Computed values

| Crystal | Space group | Case | Method | Result |
|---|---|---|---|---|
| Cs2LaAgBr6 | Fm-3m, #225 | - | DFT-r2SCAN | computed electronic band gap 3.78 eV |
| NbTiC2 | Pmmn, #59 | at the lattice parameters of ZrTiC2 | DFT-r2SCAN | electron-phonon coupling constant λ 0.849; mean free path l_e of conduction electrons at 300 K 3.067 nm |